Computed values

compound; symmetry; system; functional; remark; DD-RSH-CAM donor level of Hi below the conduction band minimum [eV]; distance of the deepest charge transition level from the closer band edge, calculated with DD-RSH-CAM [eV]
InAlO3; C2/c; interstitial H; a hydrogen-like model (on r2SCAN's band mass); a hydrogen-like estimate; 0.06; 0.06